According to r2SCAN, CaCoSi3 in I4mm has an optical absorption per unit volume of a small spherical particle in water between 400 and 700 nm of 15 μm²/μm³ and an optical absorption per unit volume of a small spherical particle in water between 700 and 1350 nm of 5.3 μm²/μm³.
According to r2SCAN, ordered Zr0.125Ti0.875N in Fm-3m (remark: metallic, and in good metals electrons carry most of the heat) has an electronic thermal conductivity LσT at room temperature (Wiedemann–Franz) of 36 W m⁻¹ K⁻¹, a bulk modulus divided by modulus of rigidity of 1.53, a longitudinal wave velocity of 9.76 km/s, a shear wave velocity of 5.76 km/s, a v_m of 6.39 km/s, a Debye characteristic temperature of 887 K and a lower limit of lattice thermal conductivity of 2.6 W m⁻¹ K⁻¹.
According to HSE06, C11H11IN2O2 in P-1 has a calculated band gap E_g of 2.7 eV.
According to r2SCAN, CaLa2Ir2 in P4/mbm has an unscreened intraband plasma energy of 1.94 eV, a lowest of the three principal unscreened plasma energies of 1.85 eV, a lowest volume plasmon energy E_p of 10.74 eV, a solar-weighted absorptance of an optically thick sample of 43 %, a luminous transmittance T_lum for a 10 nm thin film of 21 % and a hyperbolic bandwidth of 0.00 eV.
At the HSE06 level, FeGaF5 in Immm shows a largest magnitude of the magnetisation integrated over one Fe-centred atomic sphere of 3.42 μB.
At the r2SCAN level, Ba2CuAl7 in P-4m2 shows a number of electrons in occupied 5p states per Ba atom of 5.9, an occupied Ba 5p band center relative to the Fermi level of -13.28 eV, a number of electrons in occupied 3d states per Cu atom of 9.8, an occupied Cu 3d band center relative to the Fermi level of -2.87 eV, a number of electrons in occupied 3p states per Al atom of 2.4 and an occupied Al 3p band center relative to the Fermi level of -2.63 eV.
At the r2SCAN+U level, PbCo2V2O8 in I4_1cd shows an average atomic basin volume of lead from Bader analysis of 21.4 Å^3, an average atomic basin volume of cobalt from Bader analysis of 8.9 Å^3, an average atomic basin volume of vanadium from Bader analysis of 7.4 Å^3 and an average atomic basin volume of oxygen from Bader analysis of 13.5 Å^3.
At the r2SCAN shifted to the HSE06 gap level, BaLa2O4 in C2/c shows a long-wavelength index of refraction of 1.92, an optical dielectric constant of 3.70, a refractive index at 589 nm of 1.96, a long-wavelength Δn of 0.024, a birefringence at 589 nm of 0.025 and an Abbe number of 35.
According to r2SCAN, KSnPS4 in P2_1/c has a K-site V_zz of 0.95 ×10²¹ V/m², a K quadrupolar asymmetry parameter η_Q of 0.51, a magnitude of e²qQ/h at the K site of 1.39 MHz, a highest pure quadrupole resonance frequency of potassium of 0.725 MHz, a Sn-site V_zz of -7.92 ×10²¹ V/m² and a Sn quadrupolar asymmetry parameter η_Q of 0.23.
At the r2SCAN level, KMg(NH)(NH2) in Pnma shows an electron effective mass along c of 0.41 m0, an electron effective mass along the b axis of 0.44 m0 and an electron effective mass along [100] of 0.45 m0.
According to r2SCAN, Ba3Au4In4 in Immm has a number of electrons in occupied 5p states per In atom of 2.5 and an occupied In 5p band center relative to the Fermi level of -2.34 eV.
At the r2SCAN+U level, Co2ScSnO6 in R3 shows a Sc-site V_zz of 1.45 ×10²¹ V/m², a Sc quadrupolar asymmetry parameter η_Q of 0.00, a magnitude of e²qQ/h at the Sc site of 7.73 MHz, a highest pure quadrupole resonance frequency of scandium of 1.66 MHz, a Sn-site V_zz of 4.41 ×10²¹ V/m² and a Sn quadrupolar asymmetry parameter η_Q of 0.00.
At the r2SCAN shifted to the HSE06 gap level, Ba3Be2O5 in P21/c shows a direct absorption onset at α = 1 μm⁻¹ of 5.47 eV, a calculated energy difference ΔE (absorption onset minus band gap) of 0.44 eV, a direct absorption onset at α = 10 μm⁻¹ of 6.09 eV, an α at 589 nm (direct transitions only) of 0.00 per μm and a photovoltaic efficiency limit of a 0.5 μm film from direct optical transitions of 0.0 %.
According to r2SCAN, HfZrCoAs in P21/m has a stiffness coefficient c46 of 6.5 GPa.
According to r2SCAN, Pd12Cu3Au in P4/mmm has an Im ε_inter at ħω = 3 eV of 9.3 and an Im ε_inter at ħω = 5 eV of 5.3.
According to r2SCAN, CaLaF5 in C2/c has a modulus of hydrostatic compression of 53.4 GPa.